Calculated properties

We ran DFT (PBEsol) on the (11-20) surface of hexagonal diamond Si (P63/mmc) (7.7 Å film, hydrogen-capped) and found that its slab thickness between the outermost non-H nuclei is 5.705 Å and its minimum interatomic distance excluding H atoms is 2.343 Å.
When the diamond-cubic germanium(001) surface (8.6 Å layer with hydrogen surface passivation) is calculated with DFT (PBE), the slab thickness between the outermost non-H nuclei is 7.080 Å and the minimum interatomic distance excluding H atoms is 2.471 Å.
When the (010) surface of SiGe (Ama2) (22.2 Å film, hydrogen-capped) is calculated with DFT (PBEsol), the slab thickness between the outermost non-H nuclei is 20.83 Å and the minimum interatomic distance excluding H atoms is 2.343 Å.